Simulation summary

According to PBEsol, Bi4AsO4I (#12) (uniaxially strained by -1.5% along [001]) has a strain energy of 1.192 meV/atom and a σ (uniaxial, tension positive) of -1.296 GPa.
According to SevenNet-l3i5 (machine-learned potential), t-zirconia (+2.4% biaxial strain parallel to (001)) has a strain energy of 22.02 meV/atom and a mean biaxial stress (tension positive) of 12.24 GPa.
According to PBE, ordered Ta0.5Nb0.5P (#44) (uniaxially strained by -0.5% along [010]) has a strain energy of 0.357 meV/atom and a σ (uniaxial, tension positive) of -1.277 GPa.
At the r2SCAN level, Al2In2N3As (#6) (shear strain of +3.38% between the [100] and [010] directions) shows a strain energy of 2.769 meV/atom and a shearing stress (τ) of 1.700 GPa.
At the SevenNet-l3i5+D3(BJ) (machine-learned potential) level, Sn4S7Se (Cm) (+3% biaxial strain in the (100) plane) shows a strain energy of 15.71 meV/atom and a mean biaxial stress (tension positive) of 3.402 GPa.
At the PBE level, Sr2GaTaO6 (Fm-3m) (+3% biaxial strain in the (110) plane) shows a strain energy of 21.24 meV/atom and a mean biaxial stress (tension positive) of 8.497 GPa.
According to PBEsol, CoPdSbAs (Pmm2) (+2.4% biaxial strain in the (001) plane, other dimensions held) has a strain energy of 17.67 meV/atom and a mean biaxial stress (tension positive) of 6.661 GPa.
At the PET-OMAD-S (machine-learned potential) level, Ti2TaNbN4 (R3m) (-1.6% biaxial strain in the (0001) plane) shows a strain energy of 6.102 meV/atom and a mean biaxial stress (tension positive) of -6.129 GPa.
At the PBEsol level, NbTaO5 (#26) (-1.2% biaxial strain parallel to (010)) shows a strain energy of 1.768 meV/atom and a mean biaxial stress (tension positive) of -1.001 GPa.
At the rigid-ion Morse (force field) level, SnTiBa2O6 (#123) (+3% biaxial strain parallel to (110)) shows a strain energy of 16.92 meV/atom and a mean biaxial stress (tension positive) of 6.407 GPa.
According to LDA, Zn3CaO4 (#38) (-2% biaxial strain parallel to (010)) has a strain energy of 6.691 meV/atom and a mean biaxial stress (tension positive) of -4.180 GPa.
According to PET-OMat-S (machine-learned potential), Co5Pd (#187) (+1.2% biaxial strain parallel to (11-20)) has a strain energy of 3.440 meV/atom and a mean biaxial stress (tension positive) of 3.889 GPa.
According to PBEsol, Ag2CaGeO4 (#121) (uniaxially strained by +0.8% along [100]) has a strain energy of 0.106 meV/atom and a σ (uniaxial, tension positive) of 0.306 GPa.
According to SevenNet-l3i5 (machine-learned potential), CsErSe4 (P4/nbm) (+0.8% uniaxial strain along [001]) (remark: not the ground state) has a strain energy of 0.225 meV/atom and a σ (uniaxial, tension positive) of 0.295 GPa.
At the PBE level, Al2RbKGe2O8 (#143) (+2% biaxial strain parallel to (0001)) shows a strain energy of 3.814 meV/atom and a mean biaxial stress (tension positive) of 1.978 GPa.
According to MACE-MPA-0 (machine-learned potential), GeC5Si2 (#8) (uniaxially strained by -1% along [100]) has a strain energy of 1.386 meV/atom and a σ (uniaxial, tension positive) of -4.637 GPa.
At the PET-OMAD-S (machine-learned potential) level, A15 GaNb3 (uniaxially strained by -1.5% along [001]) shows a strain energy of 2.187 meV/atom and a σ (uniaxial, tension positive) of -2.893 GPa.
At the Tersoff (force field) level, SiO2 (silica) (#1) (+2% biaxial strain parallel to (001)) shows a strain energy of 4.117 meV/atom and a mean biaxial stress (tension positive) of 1.303 GPa.
According to r2SCAN, AlGaO3 (#155) (-2.4% biaxial strain parallel to (10-10)) has a strain energy of 15.67 meV/atom and a mean biaxial stress (tension positive) of -11.78 GPa.
According to PET-OMat-S (machine-learned potential), Ga4CoTh (#63) (uniaxially strained by -4.5% along [001]) has a strain energy of 12.71 meV/atom and a σ (uniaxial, tension positive) of -4.966 GPa.
At the PET-MAD-S 1.6+D3(BJ) (machine-learned potential) level, InS (indium monosulfide) (#187) (+3% equibiaxial strain in (0001), other strain components zero) shows a strain energy of 15.82 meV/atom and a mean biaxial stress (tension positive) of 2.922 GPa.
At the PET-MAD-S 1.6 (machine-learned potential) level, InAlSb2 (P-4m2) (+1% uniaxial strain along [100], other dimensions held) shows a strain energy of 0.792 meV/atom and a σ (uniaxial, tension positive) of 0.796 GPa.
At the PET-OMAD-S (machine-learned potential) level, MgAg5Cd4 (P4/mmm) (-3% biaxial strain in the (110) plane) shows a strain energy of 18.09 meV/atom and a mean biaxial stress (tension positive) of -5.827 GPa.
At the PET-OMat-S (machine-learned potential) level, Fe3Pt2Ni5 (C2/m) (+4.5% biaxial strain in the (001) plane) shows a strain energy of 21.95 meV/atom and a mean biaxial stress (tension positive) of 6.208 GPa.